m-HfO₂, N substituting for O, O site with 3 Hf ligands, mean bond length 2.08 Å, net spin moment 1 μB when the charge is +4 and 0 μB when it is +3, metastable geometry at charge +3 by DD-r²SCAN (remark: it has rearranged away from the named sites; one charge is never the lowest (negative U); other motions may carry the capture; such barriers missed their lab check, and real ones can be far lower) → nonradiative electron capture barrier in the Marcus approximation, charge state +4 before capture 0.92 eV
Si, H at an interstitial site complexed with a Sn substitutional, total spin moment of 0 μB in the +1 charge state and 1 μB in the 0 charge state, with a metastable structure in the 0 charge state by HISS (remark: one charge is never the lowest (negative U); such barriers missed their lab check, and real ones can be far lower) → nonradiative electron capture barrier in the Marcus approximation, charge state +1 before capture 0.00 eV
low quartz (SiO₂), O vacancy complexed with B substituting for Si, total magnetic moment 1 μB for q = 0 and 0 μB for q = -1 by DD-r²SCAN (remark: the pair isn't bound at some charges; one vibration describes it poorly; the carrier moves to other atoms on the way, and a lower barrier may exist; such barriers missed their lab check, and real ones can be far lower) → Marcus barrier for hole capture in charge state -1 2.14 eV